DFT results

r2SCAN meta-GGA run on tetragonal TaRh2Cu [P4/mmm] finished: mean interband ε2 from 800 to 2500 nm = 20
r2SCAN meta-GGA run on tetragonal CaMg2Ag [P4/nmm] finished: mean interband ε2 from 800 to 2500 nm = 34
r2SCAN meta-GGA run on tetragonal SrPd6As2 [P4/mmm] finished: mean interband ε2 from 800 to 2500 nm = 39
r2SCAN meta-GGA run on orthorhombic ScRu3B4 [Cmcm] finished: mean interband ε2 from 800 to 2500 nm = 11